gas-phase dissociation TiMe4⁻ → TiMe3⁻ + CH3 | ωB97M-V//ωB97X-D3(BJ) (remark: not checked against measurements; a ground state's spin is unsure) | E_diss at 0 K: 2.90 eV
gas-phase dissociation Zr(MeCp)2Me(OMe)⁺ → Zr(MeCp)Me(OMe)⁺ + MeCp | ωB97M-V//ωB97X-D3(BJ) (remark: not checked against measurements) | E_diss at 0 K: 2.31 eV
loss of O⁺ from gas-phase TeOF2⁺ leaving neutral TeF2 | ωB97M-V//ωB97X-D3(BJ) (remark: not checked against measurements) | E_diss at 0 K: 7.00 eV
gas-phase dissociation Si(vinyl)Cl3⁻ → SiCl3⁻ + C2H3 | ωB97M-V//ωB97X-D3(BJ) (remark: not checked against measurements) | E_diss at 0 K: 1.64 eV
the gas-phase dissociation SiCl(OMe)2⁺ → Si(OMe)2 + Cl⁺ | ωB97M-V//ωB97X-D3(BJ) (remark: not checked against measurements) | E_diss at 0 K: 9.03 eV
gas-phase dissociation Cu(NEt2)⁻ → Cu⁻ + NEt2 | ωB97M-V//ωB97X-D3(BJ) (remark: not checked against measurements) | E_diss at 0 K: 1.63 eV
the gas-phase dissociation MoOBr3⁺ → MoOBr2⁺ + Br | ωB97M-V//ωB97X-D3(BJ) (remark: not checked against measurements) | E_diss at 0 K: 3.10 eV
the gas-phase dissociation AsCl2(OtBu)⁺ → AsCl2 + OtBu⁺ (rearranged) | ωB97M-V//ωB97X-D3(BJ) (remark: not checked against measurements; the ion is at best metastable) | E_diss at 0 K: -0.60 eV
gas-phase dissociation BCl2(OMe)⁺ → BCl2 + OCH3⁺ (rearranged) | ωB97M-V//ωB97X-D3(BJ) (remark: not checked against measurements) | E_diss at 0 K: 2.07 eV
rearranged ScI2(OH)⁺ → ScI(OH)⁺ + I (gas phase) | ωB97M-V//ωB97X-D3(BJ) (remark: not checked against measurements) | E_diss at 0 K: 1.25 eV
gas-phase dissociation tBuOH⁺ → OtBu + H⁺, parent molecule: tert-butanol | ωB97M-V//ωB97X-D3(BJ) (remark: not checked against measurements) | E_diss at 0 K: 8.30 eV
the gas-phase dissociation MoHCl3⁻ → MoCl3⁻ + H | ωB97M-V//ωB97X-D3(BJ) (remark: not checked against measurements) | E_diss at 0 K: 2.41 eV
rearranged PbO2⁺ → PbO⁺ + O (gas phase) | ωB97M-V//ωB97X-D3(BJ) (remark: not checked against measurements; unsure, as CCSD(T) disagrees) | E_diss at 0 K: 3.47 eV
gas-phase dissociation nBu⁻ → C2H5⁻ + C2H4, parent molecule: butyl radical | ωB97M-V//ωB97X-D3(BJ) (remark: not checked against measurements; the ion is at best metastable) | E_diss at 0 K: 1.15 eV
the gas-phase dissociation WCl2Br⁺ → WClBr + Cl⁺ | ωB97M-V//ωB97X-D3(BJ) (remark: not checked against measurements; a ground state's spin is unsure) | E_diss at 0 K: 9.21 eV
breakup of the free negative ion AlHFCl⁻ into AlHCl⁻ and F fragments | ωB97M-V//ωB97X-D3(BJ) (remark: not checked against measurements) | E_diss at 0 K: 5.72 eV
breakup of the free negative ion SnH2(CF3)⁻ into SnH(CF3)⁻ and H fragments | ωB97M-V//ωB97X-D3(BJ) (remark: not checked against measurements) | E_diss at 0 K: 2.79 eV
Br loss from TeHBr⁺ to give TeH⁺ in the gas phase | ωB97M-V//ωB97X-D3(BJ) (remark: not checked against measurements) | E_diss at 0 K: 2.24 eV
gas-phase fragmentation of the AlFBr2⁻ anion to Br⁻ and neutral AlFBr | ωB97M-V//ωB97X-D3(BJ) (remark: not checked against measurements) | E_diss at 0 K: 2.25 eV
the gas-phase dissociation GeHBr2⁻ → GeHBr⁻ + Br | ωB97M-V//ωB97X-D3(BJ) (remark: not checked against measurements) | E_diss at 0 K: 3.69 eV
gas-phase dissociation Ga(vinyl)⁻ → Ga + C2H3⁻ | ωB97M-V//ωB97X-D3(BJ) (remark: not checked against measurements; more diffuse functions might bind the anion more; the ion is at best metastable) | E_diss at 0 K: 2.33 eV
the gas-phase dissociation CH2SiH3⁻ → SiH3⁻ + CH2, parent molecule: silylmethyl radical | ωB97M-V//ωB97X-D3(BJ) (remark: not checked against measurements) | E_diss at 0 K: 3.79 eV
gas-phase dissociation AlMe(SiH3)⁺ → AlMe + SiH3⁺ | ωB97M-V//ωB97X-D3(BJ) (remark: not checked against measurements) | E_diss at 0 K: 3.23 eV
breakup of the free negative ion SiCl2(CO)⁻ into SiCl(CO)⁻ and Cl fragments | ωB97M-V//ωB97X-D3(BJ) (remark: not checked against measurements) | E_diss at 0 K: 3.60 eV
the gas-phase dissociation MoClBr3⁺ → MoBr3⁺ + Cl | ωB97M-V//ωB97X-D3(BJ) (remark: not checked against measurements) | E_diss at 0 K: 3.47 eV
anion fragmentation (BH2(SiH3)⁻ → BH2 + SiH3⁻, gas phase) | ωB97M-V//ωB97X-D3(BJ) (remark: not checked against measurements) | E_diss at 0 K: 3.06 eV
the gas-phase dissociation TiO⁻ → Ti + O⁻ | ωB97M-V//ωB97X-D3(BJ) (remark: not checked against measurements; unsure, as CCSD(T) disagrees; a ground state's spin is unsure) | E_diss at 0 K: 6.25 eV
breakup of the free negative ion TaOF3⁻ into TaOF2⁻ and F fragments | ωB97M-V//ωB97X-D3(BJ) (remark: not checked against measurements) | E_diss at 0 K: 5.65 eV
the gas-phase dissociation SnMe3(acac)⁺ → SnMe3⁺ + acac, acac: acetylacetonato | ωB97M-V//ωB97X-D3(BJ) (remark: not checked against measurements) | E_diss at 0 K: 2.10 eV
gas-phase dissociation ZnEt2⁺ → ZnEt⁺ + C2H5 | ωB97M-V//ωB97X-D3(BJ) (remark: not checked against measurements) | E_diss at 0 K: 1.59 eV
gas-phase reaction BrCl⁻ → Br⁻ + Cl | ωB97M-V//ωB97X-D3(BJ) (remark: not checked against measurements) | E_diss at 0 K: 1.46 eV
splitting of CF3CF2CHF2⁺ in vacuum into neutral C2F5 and the CHF2 cation, parent molecule: 1,1,1,2,2,3,3-heptafluoropropane | ωB97M-V//ωB97X-D3(BJ) (remark: not checked against measurements) | E_diss at 0 K: 0.80 eV